DFT results

1. EtSH adsorbed on β-Si3N4(0001) with 6.0 OH and 6.0 NH per nm², associative (non-dissociative) adsorption at 0.67 nm⁻²: RPBE-D3//r2SCAN+rVV10 (remark: not checked against measurements; the surface is metastable, as it has a lower form) adsorption energy (negative if bound) -0.48 eV
2. CaTl3 in Pm-3m, r2SCAN structure: r2SCAN with spin–orbit coupling + Boltzmann transport with a constant mean free path (remark: not checked against measurements) transverse orbital magnetoresistance Δρ/ρ (averaged over three axes, with field times mean free path at 100 T nm) 1.1 %, transverse orbital magnetoresistance Δρ/ρ (averaged over three axes, with field times mean free path at 1000 T nm) 25 %, longitudinal orbital magnetoresistance Δρ/ρ (averaged over three axes, with field times mean free path at 100 T nm) 0.28 %, longitudinal orbital magnetoresistance Δρ/ρ (averaged over three axes, with field times mean free path at 1000 T nm) 5.2 %